DFT results

| Formula | Symmetry | System | Functional | Result |
|---|---|---|---|---|
| CaCu | P2<sub>1</sub>/m, monoclinic | - | r2SCAN | C<sub>11</sub> 58.1 GPa; C<sub>12</sub> 29.3 GPa; C<sub>13</sub> 25.9 GPa; C<sub>22</sub> 74.0 GPa; C<sub>23</sub> 29.3 GPa; C<sub>33</sub> 61.8 GPa |
| Na<sub>2</sub>PbUCl<sub>8</sub> | P2/m, monoclinic | - | r2SCAN+U | net magnetization 0.17 μB/atom |
| MgV<sub>4</sub>O<sub>10</sub> | P-1, triclinic | - | r2SCAN+U | net magnetization 0.00 μB/atom |
| YCu<sub>3</sub>Pt<sub>4</sub>O<sub>12</sub> | Im-3, cubic | - | r2SCAN | N(E<sub>F</sub>) with SOC 0.29 per eV per atom; E<sub>coh</sub> (SOC) 4.55 eV per atom |
| Hf<sub>2</sub>NiAu<sub>3</sub>Al<sub>2</sub> | P3m1, trigonal | - | r2SCAN | n(Hf 5d) per atom summed over filled states 3.1; centroid of the occupied Hf 5d PDOS (E<sub>F</sub> = 0) -3.04 eV; n(Ni 3d) per atom summed over filled states 8.9; centroid of the occupied Ni 3d PDOS (E<sub>F</sub> = 0) -2.17 eV; n(Au 5d) per atom summed over filled states 9.5; centroid of the occupied Au 5d PDOS (E<sub>F</sub> = 0) -6.04 eV |
| InNpI<sub>4</sub> | C2/c, monoclinic | - | r2SCAN+rVV10 | V<sub>zz</sub>(In) 2.81 ×10²¹ V/m²; quadrupole asymmetry parameter for indium 0.58; In quadrupolar coupling constant C<sub>Q</sub> (absolute value) 52.5 MHz; highest zero-field quadrupole resonance frequency of the In nuclei 8.50 MHz |
| Ca<sub>3</sub>Ta<sub>3</sub>NbN<sub>8</sub> | R-3m, rhombohedral | - | r2SCAN | L* 58; CIELAB a* -8; CIELAB b* -7; C* value in CIELAB color space 11 |
| ordered Cs<sub>1.5</sub>K<sub>0.5</sub>CdBr<sub>4</sub> | P-3m1, trigonal | - | r2SCAN+rVV10 shifted to the HSE06 gap | n<sub>⊥c</sub> (λ = 589 nm) 1.71; real part of the refractive index for E ∥ c at 589 nm 1.77 |
| CuN<sub>4</sub>H<sub>12</sub>I<sub>4</sub> | C2/m, monoclinic | - | r2SCAN+rVV10 | Cu spin moment magnitude (with SOC) 0.65 Bohr magnetons; total spin moment (SOC included) 1.00 μB per formula unit |
| LaYIrO<sub>6</sub> | P-31c, trigonal | - | r2SCAN | energy offset ΔE to the next same-spin valence band 0.00 eV |
| MgRh<sub>2</sub>Sb | I4/mmm, tetragonal | 121Sb Mössbauer spectrum | r2SCAN | Sb Mössbauer isomer shift with respect to InSb 3.11 mm/s; nuclear quadrupole coupling constant of antimony 1.76 mm/s; V<sub>zz</sub>(Sb) -4.01 ×10²¹ V/m²; quadrupole asymmetry parameter for antimony 0.00 |
| ordered Cs<sub>1.5</sub>K<sub>0.5</sub>CuP | Pm, monoclinic | - | r2SCAN+rVV10 | m*<sub>DOS</sub> (electrons) 0.41 m0; electron effective density of states (Nc) at 300 K 6.5e+18 cm⁻³; energy offset of the second conduction band from the first 0.55 eV; effective mass (holes) 1.6 m0; m<sub>h</sub>* (DOS) 1.7 m0; 300 K effective density of valence-band states N<sub>V</sub> 5.6e+19 cm⁻³ |
| Ba<sub>2</sub>ScHfSe<sub>6</sub> | Fm-3m, cubic | - | r2SCAN+rVV10 | compression modulus 62 GPa |
| FeGa<sub>4</sub>Al | I4/mcm, tetragonal | - | r2SCAN | avg. Bader vol. (Fe) 16.4 Å^3; avg. Bader vol. (Ga) 17.4 Å^3; avg. Bader vol. (Al) 8.8 Å^3 |
| Cs<sub>2</sub>VBr<sub>4</sub>Cl<sub>2</sub> | Fmmm, orthorhombic | - | r2SCAN+U+rVV10 | volume magnetization μ<sub>0M</sub> 0.041 T |
| Yb(OH)<sub>2</sub>Cl | P2<sub>1</sub>/m, monoclinic | - | r2SCAN+rVV10 shifted to the HSE06 gap | n<sub>∞</sub> 1.78; clamped-ion dielectric permittivity ε(∞) 3.16; refractive index at 589 nm 1.80; long-wavelength refractive-index anisotropy 0.062; Δn at 589 nm 0.067; V<sub>d</sub> 40 |
| BiMnIn<sub>2</sub>S<sub>6</sub> | P-1, triclinic | - | r2SCAN shifted to the HSE06 gap | computed absorption edge offset above E<sub>g</sub> 0.27 eV; direct absorption onset at α = 10 μm⁻¹ 2.36 eV; α<sub>dir</sub>(589 nm) 7.6 per μm; ideal solar cell efficiency for a 0.5 μm thick absorber with direct absorption only 20.4 % |
| ScMgCu<sub>4</sub>Sn<sub>2</sub> | P4/mmm, tetragonal | - | r2SCAN | scandium 3d density of states at the Fermi energy per eV per scandium atom 0.73; copper 3d density of states at the Fermi energy per eV per copper atom 0.050; tin 5s density of states at the Fermi energy per eV per tin atom 0.022; tin 5p density of states at the Fermi energy per eV per tin atom 0.15 |
| Ca4Ag2AuZn | R-3m | - | r2SCAN | n(Ag 4d) per atom summed over filled states 9.9; centroid of the occupied Ag 4d PDOS (E<sub>F</sub> = 0) -5.01 eV; n(Au 5d) per atom summed over filled states 9.8; centroid of the occupied Au 5d PDOS (E<sub>F</sub> = 0) -4.65 eV; n(Zn 3d) per atom summed over filled states 10; centroid of the occupied Zn 3d PDOS (E<sub>F</sub> = 0) -7.23 eV |
| Ca3ZrNb2N6 | C2/m | - | r2SCAN | computed band gap E<sub>g</sub> 0.00 eV |
| PbHg<sub>2</sub>ZnF<sub>8</sub> | P2/m, monoclinic | - | r2SCAN | distance to the convex hull 53 meV per atom; energy of cohesion 3.07 eV per atom; ρ<sub>calc</sub> 7.94 g/cm3; formation energy with SOC -2.003 eV per atom |
| KLiNpBr<sub>5</sub> | C2/c, monoclinic | - | r2SCAN+U | distance to the convex hull 45 meV per atom; ρ<sub>calc</sub> 3.96 g/cm3 |
| C<sub>11</sub>H<sub>16</sub>ClNO<sub>2</sub> | P-1, triclinic | - | HSE06 | computed band gap E<sub>g</sub> 4.42 eV |
| CsHgBeF<sub>6</sub> | C2, monoclinic | - | r2SCAN | average net Bader charge per Cs atom 0.96 e; average net Bader charge per Hg atom 1.61 e; average net Bader charge per Be atom 1.78 e; average net Bader charge per F atom -0.72 e |
| In<sub>3</sub>NpCl<sub>7</sub> | Cm, monoclinic | - | r2SCAN+rVV10 | magnetic moment at the Np site 2.90 Bohr magnetons |
| Ba2Au5Ga3 | Ibam | - | r2SCAN | unscreened plasma frequency 3.33 eV; r.m.s. Fermi speed 4.44 ×10⁵ m/s; interconnect figure of merit ρλ 22.4 ×10⁻¹⁶ Ω m²; lowest plasma frequency ω<sub>p</sub> 2.90 eV; largest principal value of ω<sub>p</sub> 3.65 eV; resistivity × MFP along the best axis 17.7 ×10⁻¹⁶ Ω m² |
| Y<sub>2</sub>RuAg<sub>2</sub> | I4/mmm, tetragonal | - | r2SCAN | shear modulus μ 41.6 GPa; E 109 GPa; Poisson's ratio ν 0.31; ρ<sub>calc</sub> 7.98 g/cm3; hydrostatic bulk modulus 95.0 GPa; universal anisotropy factor A<sub>U</sub> 0.16 |
| BaAgIn<sub>2</sub>Pb | I4mm, tetragonal | - | r2SCAN | avg. Bader vol. (Ba) 29.6 Å^3; avg. Bader vol. (Ag) 26.0 Å^3; avg. Bader vol. (In) 27.7 Å^3; avg. Bader vol. (Pb) 36.0 Å^3 |
| YMgInS<sub>4</sub> | Imma, orthorhombic | - | r2SCAN+SOC | valence-band spin-orbit splitting Δ<sub>SO</sub> 0.088 eV; valence-band spin splitting 0.00 meV; linear spin-splitting coefficient for holes 0.00 eV Å; spin splitting Δ<sub>CB</sub> 0.00 meV; CB spin-splitting coefficient α 0.00 eV Å |
| Rb<sub>2</sub>PaUTe<sub>4</sub> | P2/m, monoclinic | - | r2SCAN+rVV10 | n(U 5f) per atom summed over filled states 3.1; centroid of the occupied U 5f PDOS (E<sub>F</sub> = 0) -0.87 eV; n(Te 5s) per atom summed over filled states 1.7; centroid of the occupied Te 5s PDOS (E<sub>F</sub> = 0) -11.51 eV; n(Te 5p) per atom summed over filled states 4.6; centroid of the occupied Te 5p PDOS (E<sub>F</sub> = 0) -3.20 eV |
| SrCuZnAl | R3m, rhombohedral | - | r2SCAN | N(E<sub>F</sub>) 0.39 per eV per atom |
| SrGa<sub>2</sub>Ge | Pnma, orthorhombic | - | r2SCAN | unscreened plasma energy of the conduction electrons 2.79 eV; smallest principal value of unscreened ħω_p 1.64 eV; lowest plasmon energy ħω_pl 12.79 eV; plasmonic figure of merit −ε′/ε″ at 633 nm 0.03; solar energy absorption of an opaque layer 41 %; daylight transmittance of a 10 nm film 20 % |